First-principles data

V$_4$WIr$_5$(1 0 1) surface in P4/mmm, tetragonal, 10.8 Å film | DFT-PBEsol | vacuum work function: 4.52 eV
CrAlSe$_3$ in Cmc2$_1$, orthorhombic, freestanding sheet, 1 layer | rVV10 | maximum site-projected spin moment: 2.938 Bohr magnetons
CoPt5Ni4 in P4/mmm, (110) surface, 5.7 Å film | DFT-HSE06 (remark: doubtful) | vacuum work function: 4.80 eV
Ti5Se4 in I4/m, (001) surface, 5.1 Å film | DFT-HSE06 | vacuum work function: 3.66 eV
Au$_8$In$_2$Ge in Immm, orthorhombic | PET-MAD-S 1.6 (machine-learned potential) | K$_0$: 99 GPa
ZrSn$_2$S$_4$Se$_2$ in C2/m, monoclinic | r2SCAN+D3(BJ) | theoretical VBM–CBM gap: 0.71 eV
Ta$_2$O$_5$ in Pmmn, orthorhombic, chromium at the tantalum position, 6.25% Cr | DFT-PBEsol (remark: doubtful: differences from other cells or methods may come from unequal k-meshes, smearings or other settings) | maximum site-projected spin moment: 0.825 Bohr magnetons
CaGeTe$_2$ in Pm, monoclinic, boron at the germanium position, 1 in 8 | DFT-r2SCAN | cell length a: 4.545 Å | unit cell dimension b: 4.311 Å | c-axis lattice parameter: 6.343 Å | average distance from the impurity site to the 3 nearest atoms: 2.273 Å | atomic volume change ΔΩ/Ω$_0$: -0.711 %
YAu$_2$(0 0 1) surface in I4/mmm, tetragonal, 8.9 Å film | DFT-r2SCAN | DOS within ~0.2 eV of E$_F$: 0.765 states/eV per atom
DyAgSn(10-10) surface in P6$_3$mc, hexagonal, 4.1 Å film | DFT-r2SCAN | spin polarization near the Fermi level: -72.04 % | maximum site-projected spin moment: 4.598 Bohr magnetons
ordered In$_{0.2}$Ga$_{0.8}$As$_{0.2}$Sb$_{0.8}$ in R3m, rhombohedral, neutral interstitial gallium, 30-atom cell, from the pure elements | DFT-HSE06 (remark: doubtful: it includes the strain energy of another functional's geometry) | formation enthalpy: 1.99 eV
WIr2Al8 in Immm, (001) surface, 11.0 Å film | HSEsol+SOC (remark: doubtful: it includes the strain energy of another functional's geometry) | specific surface energy: 2.16 J m-2
BaSrNiMoO6 in F-43m | DFT-PBEsol | maximum site-projected spin moment: 1.560 Bohr magnetons
Sr$_4$TaSbN$_2$O$_6$ in Amm2, orthorhombic | DFT-PBEsol | mean atomic volume: 14.6 A^3/atom
Ca2Ta2O7 in Fd-3m, S substituting for O (next to 2 Ta), 1 in 28 | DFT-HSE06 | substitution energy E$_{sub}$: 4.61 eV
Ba$_4$LaO$_5$(1 0 0) surface in I4, tetragonal, 12.8 Å film | DFT-PBEsol | DOS within ~0.2 eV of E$_F$: 0.316 states/eV per atom
Na$_3$H$_2$I(0 1 0) surface in Immm, orthorhombic, 9.4 Å film | DFT-r2SCAN | specific surface energy: 0.25 J m-2
BaRh$_2$Sb in R-3m, rhombohedral, germanium at the antimony position, 1 in 8 | DFT-PBEsol | substitution energy E$_{sub}$: 0.18 eV
MgHg2S3 in Imm2, In substituting for Hg, 1 in 10 | DFT-HSE06 (remark: doubtful: it includes the strain energy of another functional's geometry) | substitution energy E$_{sub}$: -0.16 eV
ordered Ga$_{0.5}$Al$_{0.5}$As$_{0.5}$Sb$_{0.5}$(1 0 0) surface in Pmm2, orthorhombic, 18.8 Å film | WC (remark: doubtful: it includes the strain energy of another functional's geometry) | specific surface energy: 0.68 J m-2
ZrNiGe in P4/nmm, tetragonal | PET-OMat-S (machine-learned potential) | K$_0$: 145 GPa
CsGdCdSe$_3$ in Cmcm, orthorhombic, neutral cadmium monovacancy, 36-atom cell | DFT-r2SCAN | maximum site-projected spin moment: 7.013 Bohr magnetons
CaPd$_2$GaGe in P4/nmm, tetragonal, neutral antisite germanium on the palladium sublattice (4-fold site), 30-atom cell | DFT-r2SCAN | DOS within ~0.4 eV of E$_F$: 0.459 states/eV per atom
SiSe$_2$ in P2$_1$/c, monoclinic | r2SCAN+D3(BJ) | cell length a: 6.319 Å | unit cell dimension b: 16.97 Å | c-axis lattice parameter: 6.176 Å